Bi2Sc2S3Te3 (Cm) by optB88-vdW -> mean atomic volume 28.7 Å3/atom